Computed values

## interstitial O in amorphous In-Ga-Zn oxide (In:Ga:Zn = 3:1:1), at a site where it rests at charge 0 as a peroxide ion, with O bonded to Zn at 1.99 Å, In at 2.18 Å, and O bonded to In at 2.15 Å, In at 2.24 Å, In at 2.64 Å
HISS results
remark: a learned potential made the glass; not checked against measurements, and a related check on crystals missed; one site in one model; includes a lasting rearrangement of the glass
trap depth E$_c$ − E$_t$ (0/2-): 0.88 eV
trap level E$_t$ − E$_v$ (0/2-): 2.19 eV

## interstitial O in amorphous InGaZnO4 (cooled at 3 K/ps), at a site where it rests at charge 0 as a peroxide ion, with O bonded to Ga at 2.01 Å, In at 2.19 Å, In at 2.30 Å, and O bonded to Zn at 1.96 Å, In at 2.42 Å
r²SCAN results
remark: a learned potential made the glass; not checked against measurements, and a related check on crystals missed; the RPA puts such levels lower in energy; one site in one model
trap depth E$_c$ − E$_t$ (0/2-): 0.79 eV

## interstitial H in amorphous In-Al-Zn oxide (In:Al:Zn = 3:1:2), mean over samples
DD-PBE0 results
remark: a learned potential made the glass; not checked against measurements; some of its traps are shallow in r2SCAN, and may ionise in a larger cell
E$_c$ − E(+1/-1), lowest-energy site for each charge state: -0.19 eV

## V_O in a-In-Ga-Zn-O (In:Ga:Zn = 1:2:1), 171-atom sample no. 8
r²SCAN results
remark: a learned potential made the glass; not checked against measurements; the RPA puts such levels lower in energy
E$_c$ − E(+2/0), lowest-energy site for each charge state: -0.15 eV

## interstitial O in non-crystalline Ga-Zn oxide of metal ratio Ga:Zn = 2:1, at a site where it rests at charge 0 as a peroxide ion, with O bonded to Ga at 1.95 Å, Zn at 2.03 Å, Ga at 2.03 Å, and O bonded to Ga at 1.99 Å, Zn at 2.22 Å
HSE results
remark: a learned potential made the glass; not checked against measurements, and a related check on crystals missed; a single hole may be bound too weakly; one site in one model; includes a lasting rearrangement of the glass; a lower form of another sort isn't counted
trap depth E$_c$ − E$_t$ (-/2-): 2.41 eV
trap level E$_t$ − E$_v$ (-/2-): 0.74 eV

## interstitial O in non-crystalline In-Ga oxide of metal ratio In:Ga = 1:5, at a site where it rests at charge 0 as a peroxide ion, with O bonded to Ga at 1.87 Å, Ga at 2.12 Å, and O bonded to Ga at 1.89 Å
HISS results
remark: a learned potential made the glass; not checked against measurements, and a related check on crystals missed; a single hole may be bound too weakly; one site in one model; includes a lasting rearrangement of the glass
trap depth E$_c$ − E$_t$ (0/-): 1.65 eV
trap depth E$_c$ − E$_t$ (-/2-): 2.36 eV
trap level E$_t$ − E$_v$ (0/-): 2.62 eV
trap level E$_t$ − E$_v$ (-/2-): 1.91 eV

## self-trapped holes (a peroxide at charge +2) in amorphous Ga-Zn oxide (Ga:Zn = 5:1), mean over sites at the top of the valence band
HSE results
remark: a learned potential made the glass; not checked against measurements, and a related check on crystals missed
trap depth E$_c$ − E$_t$ (2+/0): 2.56 eV
trap level E$_t$ − E$_v$ (2+/0): 0.87 eV

## H_i in a-InGaSnZnO (In:Ga:Sn:Zn = 2:1:1:2), 145-atom sample no. 4
HSE results
remark: a learned potential made the glass; not checked against measurements; the RPA puts such levels lower in energy
(+1/-1) transition level below the conduction band minimum (most stable site for each charge state, hydride only for charge -1): -1.14 eV
E$_c$ − E(+1/-1), lowest-energy site for each charge state: -0.82 eV

## α-As$_2$Te$_3$ (C2/m, no. 12), substitutional C impurity at the As site (CAs), on the 4i site with 3 Te neighbours at a mean 2.67 Å
HSE results
remark: a lower state may be missing; spin-orbit coupling matters here, and is left out; this method missed its lab check
trap depth E$_c$ − E$_t$ (+/0): 0.27 eV

## interstitial H in amorphous In-Mg-Zn oxide (In:Mg:Zn = 3:1:2), mean over sites
HISS results
remark: a learned potential made the glass; not checked against measurements
position of the (+1/-1) defect level below the bottom of the conduction band (hydride centres only in the -1 state): -0.67 eV

## substitutional F at the O site in a-InGaZnO with In:Ga:Zn = 1:4:1, at an O site originally bonded to Ga at 1.87 Å, Ga at 2.10 Å, In at 2.18 Å
HSE06 (relaxed in HSE06) results
remark: a learned potential made the glass; not checked against measurements; one site in one model; one of its charges may have a lower form
trap depth E$_c$ − E$_t$ (+/-): -0.98 eV

## Zr adatom on a freestanding h-BN monolayer
r2SCAN+rVV10 results
remark: the conduction band edge is a weakly bound state; such values missed their lab check
trap depth E$_c$ − E$_t$ (2+/+): 6.84 eV
trap depth E$_c$ − E$_t$ (+/0): 3.28 eV

## substitutional H on an O site in amorphous indium antimony oxide (In/Sb = 5/1), mean over sites
r²SCAN results
remark: a learned potential made the glass; not checked against measurements; the RPA puts such levels lower in energy; some of its traps are shallow in r2SCAN, and may ionise in a larger cell
trap depth E$_c$ − E$_t$ (+/-): -0.97 eV
E$_C$ − ε(+1/-1) after any downhill hop in each charge state: -1.27 eV

## substitutional defect Y_Mo in an unsupported 2H-MoSe$_2$ sheet one monolayer thick
rev-vdW-DF2 results
remark: such values missed their lab check
trap depth E$_c$ − E$_t$ (-/2-): 0.05 eV

## an interstitial O2 molecule in amorphous Ga-Zn oxide (Ga:Zn = 1:2), at a site beside a void where it rests at charge 0 as a triplet O2 molecule, with O bonded to no metal, and O bonded to Zn at 2.49 Å
DD-PBE0 results
remark: a learned potential made the glass; not checked against measurements, and a related check on crystals missed; one site in one model
trap depth E$_c$ − E$_t$ (0/2-): 1.14 eV
trap depth E$_c$ − E$_t$ (0/-): 1.20 eV
trap depth E$_c$ − E$_t$ (-/2-): 1.09 eV

## substitutional F at the O site in a-InGaZnO with In:Ga:Zn = 1:3:2, mean over sites
HISS results
remark: a learned potential made the glass; not checked against measurements; some of its traps are shallow in r2SCAN, and may ionise in a larger cell
trap depth E$_c$ − E$_t$ (+/-): -0.08 eV